Calculated properties

At the GGA-PBEsol level, CoPdZn$_2$ [Fm-3m] (remark: the magnetic order is undecided) shows a magnetization M of 0.03 Bohr magnetons per atom.

According to r²SCAN, SrMg$_3$GeN$_4$ [Cm] has a magnetization M of 0.00 Bohr magnetons per atom.

According to r²SCAN, CuCoCr$_4$S$_8$ [F-43m] has a magnetization M of 0.59 Bohr magnetons per atom.

At the r2SCAN+U level, RbFe$_3$O$_6$ [P6$_3$/m] (remark: the magnetic order is undecided) shows a magnetization M of 0.30 Bohr magnetons per atom.

According to r²SCAN, Cs$_3$Ag$_3$P$_2$ [Cmcm] has a magnetization M of 0.00 Bohr magnetons per atom.

According to r²SCAN, hexagonal close-packed germanium has a magnetization M of 0.00 Bohr magnetons per atom.

At the r²SCAN level, V2FePt3 [P2/c] shows a magnetization M of 0.00 Bohr magnetons per atom.

According to r²SCAN, FeCoP$_3$S [P2$_1$] has a magnetization M of 0.00 Bohr magnetons per atom.

According to r2SCAN+rVV10, NaRhZn$_2$P [P4/nmm] has a magnetization M of 0.00 Bohr magnetons per atom.

According to r2SCAN+rVV10, caesium copper trichloride [I4/mcm] has a magnetization M of 0.00 Bohr magnetons per atom.

At the r2SCANh level, trigonal yttrium oxide fluoride shows a magnetization M of 0.00 Bohr magnetons per atom.

According to r²SCAN, RaThO$_3$ [Pnma] has a magnetization M of 0.00 Bohr magnetons per atom.

According to GGA-PBE, rock-salt KCl [Fm-3m] has a magnetization M of 0.00 Bohr magnetons per atom.

At the r2SCAN+U level, Co$_2$V$_3$O$_8$ [R-3] shows a magnetization M of 0.23 Bohr magnetons per atom.

At the r²SCAN level, LaNbF$_8$ [Cccm] shows a magnetization M of 0.00 Bohr magnetons per atom.

At the r²SCAN level, chalcopyrite zinc tin nitride shows a magnetization M of 0.00 Bohr magnetons per atom.

At the r2SCAN+rVV10 level, Rb$_2$HfOF$_4$ [P4/mmm] shows a magnetization M of 0.00 Bohr magnetons per atom.

At the GGA-PBE level, La$_2$Y$_2$N$_2$S$_3$ [C2/m] shows a magnetization M of 0.00 Bohr magnetons per atom.

At the r²SCAN level, AgPbF$_8$ [P2/m] shows a magnetization M of 0.00 Bohr magnetons per atom.

According to r2SCAN+rVV10, MgV$_2$Te$_3$ [Cmc2$_1$] has a magnetization M of 0.00 Bohr magnetons per atom.

At the GGA-PBE level, Cs$_3$PdAu [Pnma] shows a magnetization M of 0.00 Bohr magnetons per atom.

According to r²SCAN, Zn$_2$B$_2$O$_5$ [C2/c] has a magnetization M of 0.00 Bohr magnetons per atom.

According to r²SCAN, Co$_5$Mn$_3$Te$_8$ [P-4m2] has a magnetization M of 0.00 Bohr magnetons per atom.

At the r2SCAN+U level, Li2NiMn2O5 [Immm] shows a magnetization M of 0.00 Bohr magnetons per atom.

At the GGA-PBE level, MnRu$_2$Te [Fm-3m] shows a magnetization M of 1.21 Bohr magnetons per atom.

According to r²SCAN, SmTl [Pm-3m] (remark: 4f moments left out) has a magnetization M of 0.00 Bohr magnetons per atom.

According to r²SCAN, thallium tetrafluoroaluminate [C2/c] has a magnetization M of 0.00 Bohr magnetons per atom.

At the r²SCAN level, CdTiTeO$_6$ [P2$_1$] shows a magnetization M of 0.00 Bohr magnetons per atom.

At the rev-vdW-DF2 level, Ta$_3$I$_4$Cl$_3$ [Pa-3] shows a magnetization M of 0.00 Bohr magnetons per atom.

At the HSE level, CsCuF$_3$ [I4/mcm] shows a magnetization M of 0.00 Bohr magnetons per atom.

According to r²SCAN, TbMg2Ru [P4mm] (remark: 4f moments left out) has a magnetization M of 0.00 Bohr magnetons per atom.

At the GGA-PBE level, RbMnBr$_2$Cl$_2$ [R-3] shows a magnetization M of 0.67 Bohr magnetons per atom.